According to CHGNet 0.3.0 (machine-learned potential), high-pressure clinoenstatite (magnesium metasilicate) (strained +3.6% in shear between [001] and [010]) has an energy relative to the unstrained cell of 3.095 meV/atom and a shear stress of 2.640 GPa.
According to optB88-vdW, Sr3As2 [R-3c] has a volume of 37.1 Å³ per atom.
At the r2SCAN level, YSc2Al2N5 [R3m] (biaxially strained by -3% in the (0001) plane, cell otherwise fixed) shows a mean distance to the nearest neighbour of 2.142 Å, a shortest distance from Al to its first shell of neighbours of 2.065 Å and a longest distance from Al to its first shell of neighbours of 2.094 Å.
According to N12, Cd6Zn2Se5Te3 [P3m1] (strained +2.25% in shear between [0001] and [1-100]) (remark: doubtful: the gap is so narrow that the bands may be crossed or inverted) has a theoretical band gap of 0.05 eV.
At the PBEsol level, Ag2SiSe3 [Cc] shows a formation energy of -0.24 eV per atom.
At the PBEsol level, Ag2HgSiSe4 [Pmn21] (remark: doubtful: the gap is so narrow that the bands may be crossed or inverted) shows a theoretical band gap of 0.02 eV.
At the r2SCAN level, Ti6C [P-31m] shows a volume of 15.8 Å³ per atom.
At the MACE-MPA-0 (machine-learned potential) level, As2SO5 [Cm] (under 5 GPa) shows a volume of 13.4 Å³ per atom.